First-principles data

gas-phase reaction As(SiMe3)Cl2 → AsCl2 + SiMe3; PBE0-D3(BJ); R(As-Si_LG) in the reactant, LG = leaving group 2.411 angstrom; cumulative Wiberg-Mayer bond order of the leaving ligand to the remaining fragment 0.86; inverse compliance constant of the breaking bond 143 N/m; q_Bader(LG), reactant (LG = leaving group) 0.57 e; D_e (frozen fragment geometries) 269 kJ mol⁻¹